Calculated properties

We ran r2SCAN+rVV10 shifted to the HSE06 gap on SiSeS in #65 and found that its index of refraction for a-polarized light (589 nm) is 2.41, its n (E ∥ b, λ = 589 nm) is 2.18 and its n (E ∥ c, λ = 589 nm) is 2.50. When La2Pd4AlSn3 in P-4m2 is calculated with r²SCAN, the lightness (L*) is 77, the a* (CIELAB colour) is -3, the b* value is 14 and the C* value in CIELAB color space is 15. When Rb3Pb2PaS6 in #12 is calculated with r2SCAN+rVV10, the average Rb Bader charge is 0.80 e, the average Pb Bader charge is 1.07 e, the average Pa Bader charge is 2.34 e and the average S Bader charge is -1.15 e. We ran r²SCAN on the 237Np Mössbauer parameters of Li4MnNp3Se8 in #166 and found that its Np Mössbauer isomer shift with respect to NpAl2 is 13 mm/s. We ran r²SCAN on Y3Ni2Si4 in #12 and found that its closest Ni–Si contact distance is 2.21 Å, its closest Y–Ni contact distance is 3.01 Å and its closest Y–Si contact distance is 3.01 Å. We ran r²SCAN on ScIr2 in P63/mmc and found that its C11 is 425 GPa, its C12 is 168 GPa, its C13 is 139 GPa, its C33 is 409 GPa and its C44 is 42.7 GPa. We ran HSE06 on Cs2PS4 in P21/m and found that its theoretical VBM–CBM gap is 0.00 eV. We ran r2SCAN+rVV10 on Sc5Se8 in #12 and found that its DOS at EF is 0.36 per eV per atom. When Zr2ON2 in #1 is calculated with r²SCAN, the electron density-of-states effective mass is 0.70 m_e, the electron effective density of states (Nc) at 300 K is 1.5e+19 cm^-3, the gap to the next-higher conduction band is 0.68 eV, the effective mass of holes is 2.3 m_e, the valence-band density-of-states effective mass is 3.4 m_e and the Nv at 300 K is 1.5e+20 cm^-3. When beta-CsCoO2 is calculated with r2SCAN+U, the mean atomic volume is 19.3 A^3/atom. When Li2Fe(HPO4)(PO4) in #4 is calculated with r2SCAN+U, the electron density-of-states effective mass is 27 m_e, the electron effective density of states (Nc) at 300 K is 3.5e+21 cm^-3, the E(next same-spin CB) − E(lowest CB) is 0.00 eV, the effective mass of holes is 4.1 m_e, the valence-band density-of-states effective mass is 4.3 m_e and the Nv at 300 K is 2.2e+20 cm^-3. We ran r²SCAN on Pu2Os3Si in #166 and found that its Im ε_inter at ħω = 3 eV is 20 and its Im ε_inter at ħω = 5 eV is 9.7. When cubic quadruple perovskite CaMn7O12 is calculated with r2SCAN+U, the number of electrons in occupied 3d states per Mn atom is 4.9, the EF-referenced center of mass of the occupied Mn 3d partial DOS is -4.70 eV, the number of electrons in occupied 2p states per O atom is 5.1 and the EF-referenced center of mass of the occupied O 2p partial DOS is -4.38 eV. When LaEu2TaO6 in #12 is calculated with r²SCAN, the ΔEf is -3.33 eV/atom. We ran HSE06 on Au5Zn2In in #65 and found that its theoretical VBM–CBM gap is 0.00 eV. We ran r²SCAN on Hf2VPd in #123 and found that its electric field gradient (EFG) Vzz at hafnium nuclei is 3.50 ×10²¹ V/m², its asymmetry parameter η of the Hf EFG tensor is 0.33, its Hf quadrupolar coupling magnitude is 285 MHz, its highest ν_NQR(Hf) is 60.5 MHz, its electric field gradient (EFG) Vzz at vanadium nuclei is 3.86 ×10²¹ V/m² and its asymmetry parameter η of the V EFG tensor is 0.05.